First-principles data

monoclinic La3InO6 (space group No. 14)
functional: DFT-r2SCAN
theoretical density: 6.65 g/cm³
energy relative to competing phases: 74 meV per atom
cohesive energy (E_coh): 6.29 eV atom⁻¹

Ba2PtZnC6 (space group P-6m2)
functional: r2SCAN+rVV10
theoretical density: 6.27 g/cm³
energy relative to competing phases: -16 meV per atom
cohesive energy (E_coh): 6.19 eV atom⁻¹
total DOS at the Fermi energy: 0.30 per eV per atom

orthorhombic Ba2SrCu2Sc2O5Se2 (space group No. 65)
functional: DFT-r2SCAN
theoretical density: 5.76 g/cm³
cohesive energy (E_coh): 5.56 eV atom⁻¹

SrCaCeIrO6 (space group P21)
functional: r2SCAN+U
theoretical density: 6.77 g/cm³
energy relative to competing phases: 76 meV per atom

trigonal Cu19Sn20I (space group No. 164)
functional: r2SCAN+rVV10
theoretical density: 8.03 g/cm³
energy relative to competing phases: 25 meV per atom
cohesive energy (E_coh): 3.74 eV atom⁻¹
total DOS at the Fermi energy: 0.31 per eV per atom

rhombohedral Ba8Ru7O24 (space group No. 166)
functional: DFT-r2SCAN
theoretical density: 6.80 g/cm³
energy relative to competing phases: -3 meV per atom
cohesive energy (E_coh): 5.36 eV atom⁻¹

tetragonal Sc2As (space group No. 139)
functional: DFT-r2SCAN
theoretical density: 4.57 g/cm³
energy relative to competing phases: 33 meV per atom
cohesive energy (E_coh): 4.72 eV atom⁻¹
total DOS at the Fermi energy: 0.85 per eV per atom

tetragonal GeMoO5 (space group No. 85)
functional: r2SCAN+rVV10
theoretical density: 4.90 g/cm³
energy relative to competing phases: 65 meV per atom
cohesive energy (E_coh): 5.42 eV atom⁻¹

tetragonal Cs3Sn2Cl7 (space group No. 139)
functional: r2SCAN+rVV10
theoretical density: 3.44 g/cm³
energy relative to competing phases: 25 meV per atom
cohesive energy (E_coh): 3.32 eV atom⁻¹

tetragonal BaB3P5 (space group No. 113)
functional: DFT-PBEsol
theoretical density: 3.70 g/cm³
energy relative to competing phases: 156 meV per atom
total DOS at the Fermi energy: 0.10 per eV per atom

Mg2Sn5Se12 (space group P2/m)
functional: DFT-r2SCAN
theoretical density: 5.21 g/cm³
energy relative to competing phases: 30 meV per atom
cohesive energy (E_coh): 3.24 eV atom⁻¹

tetragonal BaSr2AgCdS3F3 (space group No. 115)
functional: DFT-r2SCAN
theoretical density: 4.97 g/cm³
energy relative to competing phases: 26 meV per atom
cohesive energy (E_coh): 4.47 eV atom⁻¹

tetragonal BaSc31S32 (space group No. 99)
functional: DFT-r2SCAN
theoretical density: 3.67 g/cm³
energy relative to competing phases: 50 meV per atom
cohesive energy (E_coh): 5.54 eV atom⁻¹
total DOS at the Fermi energy: 0.51 per eV per atom

triclinic Sr16AcBi8Sc7O48 (space group No. 2)
functional: DFT-r2SCAN
theoretical density: 6.43 g/cm³
energy relative to competing phases: 17 meV per atom
cohesive energy (E_coh): 5.33 eV atom⁻¹

tetragonal YTc4Ge2 (space group No. 136)
functional: DFT-r2SCAN
theoretical density: 9.10 g/cm³
energy relative to competing phases: 15 meV per atom
cohesive energy (E_coh): 5.70 eV atom⁻¹
total DOS at the Fermi energy: 0.62 per eV per atom

CrVO4-type GaPO4 (space group Cmcm)
functional: DFT-r2SCAN
theoretical density: 4.43 g/cm³
energy relative to competing phases: 29 meV per atom
cohesive energy (E_coh): 5.21 eV atom⁻¹
measured: GaPO4 (trigonal, P3121): density = 3.567 g/cm³

Ce3(PO4)4 (space group P3221), no spin
functional: r2SCAN+U
theoretical density: 3.62 g/cm³

monoclinic TlScSiS4 (space group No. 4)
functional: DFT-r2SCAN
theoretical density: 4.11 g/cm³
energy relative to competing phases: 27 meV per atom
cohesive energy (E_coh): 4.46 eV atom⁻¹

tetragonal CsPd4Ga3 (space group No. 123)
functional: r2SCAN+rVV10
theoretical density: 7.40 g/cm³
energy relative to competing phases: 155 meV per atom
cohesive energy (E_coh): 3.88 eV atom⁻¹
total DOS at the Fermi energy: 0.23 per eV per atom

trigonal RbSc2Zr6Ta2O2N9 (space group No. 164)
functional: DFT-r2SCAN
theoretical density: 7.77 g/cm³
energy relative to competing phases: 70 meV per atom
cohesive energy (E_coh): 6.89 eV atom⁻¹
total DOS at the Fermi energy: 0.16 per eV per atom

rhombohedral Sr2P (space group No. 166)
functional: DFT-r2SCAN
theoretical density: 2.75 g/cm³
energy relative to competing phases: 44 meV per atom
cohesive energy (E_coh): 3.35 eV atom⁻¹
total DOS at the Fermi energy: 0.32 per eV per atom

RbNi18Al12Te2 (space group P4/mmm)
functional: DFT-r2SCAN
theoretical density: 6.40 g/cm³
cohesive energy (E_coh): 4.58 eV atom⁻¹
total DOS at the Fermi energy: 0.479 per eV per atom

Zr5N6 (space group Cmcm)
functional: DFT-r2SCAN
theoretical density: 6.65 g/cm³
energy relative to competing phases: 18 meV per atom
cohesive energy (E_coh): 7.04 eV atom⁻¹
total DOS at the Fermi energy: 0.24 per eV per atom

monoclinic MnPd5Cd2 (space group No. 12)
functional: DFT-r2SCAN
theoretical density: 10.59 g/cm³
energy relative to competing phases: 21 meV per atom
cohesive energy (E_coh): 3.64 eV atom⁻¹
total DOS at the Fermi energy: 0.32 per eV per atom